We ran OFR2 on a neutral B antisite on the Fe site (site 1 of 3) in hexagonal Fe7B3 (space group P6_3mc, hexagonal) (periodic cell with 40 atoms) and found that its density of states N(E) averaged over approximately EF ± 0.4 eV is 0.671 states/eV per atom, its spin polarisation in the vicinity of the Fermi level is -31.96 %, its M_tot per cell is 54.82 Bohr magnetons and its largest atomic spin magnetic moment is 2.322 Bohr magnetons.
We ran r²SCAN on trigonal Ta4Nb2C3 (space group P31m, trigonal) and found that its density of states N(E) averaged over approximately EF ± 0.4 eV is 0.277 states/eV per atom.
When tetragonal Mn4FeCo3Al4 (space group I4mm, tetragonal) is calculated with r²SCAN (remark: doubtful: it relaxed to a cell whose proportions differ from the given one's by over 8%), the density of states N(E) averaged over approximately EF ± 0.4 eV is 0.646 states/eV per atom, the spin polarisation in the vicinity of the Fermi level is -27.39 %, the isotropic shear modulus μ (Hill approximation) is 82.89 GPa, the aggregate Young's modulus Y (VRH) is 198.4 GPa, the highest phonon frequency at q = 0 for the cell used in the calculation is 382.9 cm⁻¹ and the largest atomic spin magnetic moment is 3.255 Bohr magnetons.
We ran TM on cubic ZnIn2 (space group Fm-3m, cubic) (remark: doubtful) and found that its density of states N(E) averaged over approximately EF ± 0.4 eV is 0.318 states/eV per atom.